We ran r2SCAN on Co4Al5Si [C2/m] and found that its shear modulus is 91 GPa and its Young's modulus is 229 GPa.
When rock-salt lutetium monobismuthide is calculated with r2SCAN, the shear modulus is 40 GPa and the Young's modulus is 99 GPa.
We ran r2SCAN on CrRh6Zn5 [Cmmm] and found that its shear modulus is 84 GPa and its Young's modulus is 220 GPa.
We ran r2SCAN on Ni2Ge (dinickel germanide) [Pnma] and found that its shear modulus is 48 GPa and its Young's modulus is 133 GPa.
When Ba4Si3Br2 [P21/c] is calculated with r²SCAN+rVV10, the shear modulus is 18 GPa and the Young's modulus is 45 GPa.
We ran r2SCAN on Zr5TiN6 [P63/mcm] and found that its shear modulus is 174 GPa and its Young's modulus is 428 GPa.
When Mn3Co3Ga2 [Pmmm] is calculated with r2SCAN, the shear modulus is 58 GPa and the Young's modulus is 146 GPa.
We ran PBEsol on Ti3Zn2Al2 [Cmmm] and found that its shear modulus is 73 GPa and its Young's modulus is 183 GPa.
We ran PBEsol on Y2MgO [R-3m] and found that its shear modulus is 38.1 GPa and its Young's modulus is 96 GPa.
We ran r²SCAN+rVV10 on Cs2PbBr4 [I4/mmm] and found that its shear modulus is 6 GPa and its Young's modulus is 17 GPa.
We ran r2SCAN on Ti2ZnN [Cmcm] and found that its shear modulus is 111 GPa and its Young's modulus is 273 GPa.
When ErVO4 [I41/amd] is calculated with r2SCAN, the shear modulus is 57 GPa and the Young's modulus is 153 GPa.
When Sc2Ni6B [Fm-3m] is calculated with r2SCAN, the shear modulus is 15 GPa and the Young's modulus is 44 GPa.
We ran r2SCAN on Ca2NH (dicalcium nitride hydride) [R-3m] and found that its shear modulus is 41 GPa and its Young's modulus is 99 GPa.
We ran r²SCAN+U+rVV10 on Ni2V4O9 [Cc] and found that its shear modulus is 90 GPa and its Young's modulus is 237 GPa.
When MnCu7 [Fm-3m] is calculated with r2SCAN, the shear modulus is 57 GPa and the Young's modulus is 151 GPa.